Simulation summary

crystal; space group; case; theory; calculated bandgap energy [eV]
C20Cl14N4; #2; under 3 GPa pressure; DD-RSH-CAM; 2.98